Computed values

optPBE-vdW gives Mo<sub>2</sub>Ru<sub>3</sub>Ni [P-6m2] a net spin moment of 0.00 μB per atom.
r2SCAN meta-GGA gives neutral antisite Ti on the Cr sublattice (TiCr) in Cr<sub>2</sub>TiO<sub>4</sub> [C2/c] (28-atom cell) (remark: doubtful) a computed largest gap near E<sub>F</sub> of 0.338 eV.